Simulation summary

MoAg3 in Pmmm, orthorhombic by PBEsol+DMFT → largest persistent d-electron local moment in the paramagnet 0.530 Bohr magnetons, max. d-shell μ_inst 1.956 Bohr magnetons, quasiparticle mass enhancement 1/Z 1.400
HfNbAsP in P63mc, on the lattice of HfZrAsP by PBEsol+DMFT → largest persistent d-electron local moment in the paramagnet 0.162 Bohr magnetons, max. d-shell μ_inst 1.761 Bohr magnetons, quasiparticle mass enhancement 1/Z 1.102
Ni4MnGe3 in Im-3m, cubic by PBEsol+DMFT (remark: not the ground state) → largest persistent d-electron local moment in the paramagnet 3.453 Bohr magnetons, max. d-shell μ_inst 3.608 Bohr magnetons
KCo2P2 in I4/mmm, tetragonal by PBEsol+DMFT → largest persistent d-electron local moment in the paramagnet 0.106 Bohr magnetons, max. d-shell μ_inst 1.394 Bohr magnetons, quasiparticle mass enhancement 1/Z 1.218
YMn2GeSi in I4mm by PBEsol+DMFT → largest persistent d-electron local moment in the paramagnet 1.988 Bohr magnetons, max. d-shell μ_inst 2.642 Bohr magnetons
NiSn in P6_3/mmc, hexagonal by PBEsol+DMFT → largest persistent d-electron local moment in the paramagnet 0.049 Bohr magnetons, max. d-shell μ_inst 0.970 Bohr magnetons, quasiparticle mass enhancement 1/Z 1.203
beta-cobalt(II) pyroarsenate by PBEsol+DMFT → largest persistent d-electron local moment in the paramagnet 2.920 Bohr magnetons, max. d-shell μ_inst 2.936 Bohr magnetons
MoWPt10 in C2/m by PBEsol+DMFT → largest persistent d-electron local moment in the paramagnet 0.305 Bohr magnetons, max. d-shell μ_inst 1.821 Bohr magnetons, quasiparticle mass enhancement 1/Z 1.046
MgTi2O4 in Fd-3m, -1% uniaxial strain along [001] by PBEsol+DMFT → largest persistent d-electron local moment in the paramagnet 0.401 Bohr magnetons, max. d-shell μ_inst 1.349 Bohr magnetons, quasiparticle mass enhancement 1/Z 1.732
ZrRuSi2 in R-3m, rhombohedral by PBEsol+DMFT → largest persistent d-electron local moment in the paramagnet 0.073 Bohr magnetons, max. d-shell μ_inst 1.403 Bohr magnetons, quasiparticle mass enhancement 1/Z 1.052
Mo2InC in P-6m2 by PBEsol+DMFT → largest persistent d-electron local moment in the paramagnet 0.132 Bohr magnetons, max. d-shell μ_inst 1.766 Bohr magnetons, quasiparticle mass enhancement 1/Z 1.140
VTaGe4 in C2/m by PBEsol+DMFT → largest persistent d-electron local moment in the paramagnet 0.178 Bohr magnetons, max. d-shell μ_inst 1.900 Bohr magnetons, quasiparticle mass enhancement 1/Z 1.145
HfPdGa in P-6m2, hexagonal by PBEsol+DMFT → largest persistent d-electron local moment in the paramagnet 0.000 Bohr magnetons, max. d-shell μ_inst 0.807 Bohr magnetons, quasiparticle mass enhancement 1/Z 1.008
MoPt3Zn2 in P4/mmm, tetragonal by PBEsol+DMFT → largest persistent d-electron local moment in the paramagnet 0.154 Bohr magnetons, max. d-shell μ_inst 1.788 Bohr magnetons, quasiparticle mass enhancement 1/Z 1.067
MoPt2 in Immm, orthorhombic, -3% uniaxial strain along [010], other dimensions held by PBEsol+DMFT → largest persistent d-electron local moment in the paramagnet 0.116 Bohr magnetons, max. d-shell μ_inst 1.777 Bohr magnetons, quasiparticle mass enhancement 1/Z 1.077
MgSc2Pd3 in P4/mmm, tetragonal, +1.2% uniaxial strain along [110] by PBEsol+DMFT → largest persistent d-electron local moment in the paramagnet 0.019 Bohr magnetons, max. d-shell μ_inst 0.736 Bohr magnetons, quasiparticle mass enhancement 1/Z 1.005
MnO2 (manganese(IV) oxide) in Pnnm, orthorhombic by PBEsol+DMFT → largest persistent d-electron local moment in the paramagnet 2.883 Bohr magnetons, max. d-shell μ_inst 3.091 Bohr magnetons
A15 Mo3Al by PBEsol+DMFT → largest persistent d-electron local moment in the paramagnet 0.000 Bohr magnetons, max. d-shell μ_inst 1.754 Bohr magnetons, quasiparticle mass enhancement 1/Z 1.103
W2VSi6 in C222 by PBEsol+DMFT → largest persistent d-electron local moment in the paramagnet 0.201 Bohr magnetons, max. d-shell μ_inst 1.816 Bohr magnetons, quasiparticle mass enhancement 1/Z 1.123
LuCo3B2 in P6/mmm, hexagonal by PBEsol+DMFT → largest persistent d-electron local moment in the paramagnet 0.129 Bohr magnetons, max. d-shell μ_inst 1.415 Bohr magnetons, quasiparticle mass enhancement 1/Z 1.303
W3MoC4 in Amm2 by PBEsol+DMFT → largest persistent d-electron local moment in the paramagnet 0.027 Bohr magnetons, max. d-shell μ_inst 1.699 Bohr magnetons, quasiparticle mass enhancement 1/Z 1.015
kotulskite (palladium monotelluride) in P6_3/mmc, hexagonal, -1.2% biaxial strain in the (10-10) plane by PBEsol+DMFT → largest persistent d-electron local moment in the paramagnet 0.029 Bohr magnetons, max. d-shell μ_inst 0.743 Bohr magnetons, quasiparticle mass enhancement 1/Z 1.029
HfPt2Ni in P4/mmm, tetragonal by PBEsol+DMFT → largest persistent d-electron local moment in the paramagnet 0.029 Bohr magnetons, max. d-shell μ_inst 1.006 Bohr magnetons, quasiparticle mass enhancement 1/Z 1.164
Ba2RuRhGe2 in P-4m2, tetragonal by PBEsol+DMFT → largest persistent d-electron local moment in the paramagnet 0.046 Bohr magnetons, max. d-shell μ_inst 1.430 Bohr magnetons, quasiparticle mass enhancement 1/Z 1.043